{"compound": "free-standing HfO2 slab (parent phase: polar orthorhombic Pca21, orientation: (001), cation layers: 6)", "system": "polar axis c, with 2 × (OH⁻ added on the positive face and H⁺ added on the negative face) per 26 Å² cell, faces named by its polarization as cut", "method": "LDA on r2SCAN+rVV10 geometries", "remark": "not checked against measurements", "E_rel of the parent crystal (reference: bulk monoclinic P21/c) [meV per cation]": 48.6}
{"compound": "freestanding (001)-oriented tetragonal ZrO2 (P42/nmc) thin film with a thickness of 6 cation layers", "system": "indexing cell 3.6 Å × 3.6 Å × 5.2 Å, H2O uptake of 2 per 26 Å² per side", "method": "LDA on r2SCAN+rVV10 geometries", "remark": "not checked against measurements", "E_rel of the parent crystal (reference: bulk monoclinic P21/c) [meV per cation]": 54.7}
{"compound": "freestanding (101)-oriented tetragonal Hf0.5Zr0.5O2 (P42/nmc) thin film with a thickness of 5 cation layers", "system": "indexed using lattice parameters 3.6, 3.6 and 5.2 Å, alternating planes of hafnium and zirconium, uptake of 3 HCl per 45 Å² cell on each face", "method": "one-shot HSE06 on r2SCAN+rVV10 orbitals and geometries", "remark": "not checked against measurements", "E_rel of the parent crystal (reference: bulk monoclinic P21/c) [meV per cation]": 125.9}